Computed values

formula, symmetry, experiment, functional, result
Pd12P2H5, Pmm2, -, r2SCAN, total magnetic moment per atom 0.00 Bohr magnetons per atom
Cu2RbTaTe4, "Pma2, No. 28", -, r2SCAN, total magnetic moment per atom 0.00 Bohr magnetons per atom
O2Si, "C2/m, No. 12", O2Si (hexagonal quartz-like): density 2.65 g/cm³; O2Si (phase not stated): cohesive energy 445.8 kcal/mol (atomization enthalpy of polymeric solid), r2SCAN, ρ_calc 2.79 g/cm3; formation energy with respect to competing phases 292 meV atom⁻¹; cohesive energy (E_coh) 6.18 eV per atom
B2CaOs3, "P6/mmm, No. 191", -, "Meep, on r2SCAN", contrast of the reticle's dense line/space pattern 96.0 %; mask-induced best-focus difference between two pitches 5.7 nm